DFT results

| crystal | system | functional | remark | result |
|---|---|---|---|---|
| *CH2C → *CHC + *H on Al3Ta(110) (Al-terminated) | - | harmonic transition-state theory on RPBE//rev-vdW-DF2 | - | lg(k_fwd/s⁻¹) at 200 °C 0.7; lg(k_fwd/s⁻¹) at 300 °C 2.9; lg(k_fwd/s⁻¹) at 400 °C 4.5; 300 °C reverse rate constant per site at unit coverages, log10(k/s⁻¹) 8.3 |
| gaseous SiH2(NHtBu)2 | name: bis(tert-butylamino)silane (BTBAS) | binary-encounter-Bethe (BEB) theory on Hartree-Fock orbitals with an ωB97M-V threshold | not checked against measurements | Maxwellian EII rate coefficient at kT_e = 2 eV 5.6e-16 m³/s; Maxwellian EII rate coefficient at kT_e = 3 eV 4.7e-15 m³/s; Maxwellian EII rate coefficient at kT_e = 5 eV 3.3e-14 m³/s; Maxwellian EII rate coefficient at kT_e = 10 eV 1.8e-13 m³/s |
| amorphous WO3 with 4.1 OH/nm² (model of the native oxide on W) | reaction [C4H12NSi]H* + MoO2Cl2 → [C4H12NSi]MoO2Cl* + HCl at a full inhibitor layer of bis(dimethylamino)dimethylsilane (bound by SiMe2(NMe2)2 + 2 H* → SiC4H13N* + C2H7N; 2.0 per nm²), supercell area of 1.46 nm² | optB88-vdW//r2SCAN+rVV10 | not checked against measurements; a product has no bond to the surface, and might desorb; one patch of a glass that a learned potential made; other bonds change too; the reference layer relaxed to a lower form | final-state energy with products adsorbed, relative to reactants at infinite separation -0.59 eV; net reaction energy with reactants and products at infinite separation -0.17 eV |
| monoclinic HfO2 | cobalt atom occupying a hafnium lattice site, total magnetic moment 4 μB for q = -1 and 3 μB for q = -2 | HSE06 hybrid DFT | the host also self-traps holes; such barriers missed their lab check, and real ones can be far lower | ΔEb for h⁺ capture (Marcus), initial charge state -2 0.38 eV |